Calculated properties

Calculations on a Sn_Zn-Hᵢ pair in zinc(II) oxide with r2SCAN (remark: Sn_Zn–H_i(+3) is lower with its parts further apart) yield a metastable (+3/+2) CTL above the VBM of 1.03 eV.
With r2SCAN, we obtain for the (010) surface plane of Ag₂CdZn₃Ga₂S₈ (P1) (Zn₂S termination above S and, on the other side, CdZnS₂ termination above GaS) an average surface energy of the two slab faces of 0.42 J m-2, an E_SS − E_V (filled surface states) of 0.29 eV and a half the trace of the mean surface stress tensor (tensile positive) of 0.2 N/m.
With r2SCAN, we obtain for the (001) surface plane of LuCoC (P4₂/mmc) (a half-occupied layer of Lu termination above CoC) a workfunction of 2.10 eV.
With r2SCAN, we obtain for the (10-1) surface of Ba2YCu5S6 (C2/m) (ending in Cu over 2 S) a displacement of surface copper atoms away from the middle of the slab of -0.37 Å.
Calculations on N_Se in SbAsTeSe₂ (R3m) (site 3a at 0 0 0.39) with DD-RSH-CAM yield an acceptor ionization energy (0/−1) of 0.00 eV and a (0/−1) CTL below the CBM of 0.33 eV.
With PBE0, we obtain for P on Si's site next to interstitial H in alpha-quartz SiO2 (P3221) (remark: P_Si–H_i(+2) is lower with its parts further apart) a (+2/0) CTL above the VBM of 3.60 eV.
Calculations on the (100) surface of Pt2PdSn (P4/mmm) (ending in half a plane of PtPd over PtSn) with r2SCAN yield an azimuthally averaged tensile surface stress of 1.0 N/m.
With r2SCAN+rVV10 with HSE06 band edges, we obtain for Ba_K in potassium hexaiodotellurate (P2₁/c) (remark: further charges may be stable) a PL FWHM (300 K, hole capture, initial charge 0) of 0.44 eV.